- ordered In0.75Al0.25N (space group P3m1, no. 156), neutral missing indium atom (site 1 of 3), 32 atoms per supercell: PW91 (remark: doubtful: the moment doesn't fit the electron count, so bands are partly filled on this k-mesh) calculated gap between filled and empty levels 0.000 eV
- SnSi5 (space group Imm2, no. 44), aluminum-on-silicon substitution (next to 4 Si), doped with 20% aluminum: LDA calculated gap between filled and empty levels 0.000 eV
- ScBiAl2O6 (space group R3, no. 146), tin-on-bismuth substitution, substitution level 1/4: PBEsol0 calculated gap between filled and empty levels 2.045 eV, net spin moment of the cell 1 μB, largest spin moment on one atom 0.397 μB
- ordered HgSe0.5Te0.5 (space group R3m, no. 160): mBJ calculated gap between filled and empty levels 0.000 eV
- SnGeS3Se (space group C2/m, no. 12): PBE+D3(BJ) calculated gap between filled and empty levels 0.185 eV
- TiSi2C3 (space group I-4m2, no. 119), neutral missing titanium atom, 54 atoms per supercell: PBE (remark: doubtful: the moment doesn't fit the electron count, so bands are partly filled on this k-mesh) calculated gap between filled and empty levels 0.000 eV
- ordered SnS1.25Se0.75 (space group P3m1, no. 156), bismuth-on-tin substitution (site 4 of 4), doped with 8.33% bismuth: optB88-vdW calculated gap between filled and empty levels 0.000 eV
- zinc-blende GaSb (space group F-43m), Ge substituting for Sb, 1 in 16: PBE+D3(BJ) calculated gap between filled and empty levels 0.000 eV